| Compound | Symmetry | System | Functional | Static ε_r | observed |
|---|---|---|---|---|---|
| wurtzite GaN | P63mc | +2% biaxial strain in the (11-20) plane | r2SCAN meta-GGA | 10.4 | unstrained GaN (P63mc): static permittivity = 9 (300 K) |
| lithium niobate-type ZnGeO3 | - | +2% strain along the [11-20] axis, no transverse cell relaxation | r2SCAN meta-GGA | 19.5 | - |
| tetragonal ZnLiCsS2 | I-4m2 | - | r²SCAN+D3(BJ) | 8.5 | - |
| monoclinic Bi2CaSO3 | Cm | - | GGA-PBEsol | 18.7 | - |
| hexagonal KHI2 | P6_3/mmc | - | r2SCAN meta-GGA | 10.1 | - |
| trigonal CdKSbCl6 | P312 | - | r2SCAN meta-GGA | 12.3 | - |
| monoclinic LiNa2O3 | Cm | - | GGA-PBEsol | 5.6 | - |
| rhombohedral KB2BiO6 | R-3 | in the unit cell of KB2SbO6 | GGA-PBEsol | 8.5 | - |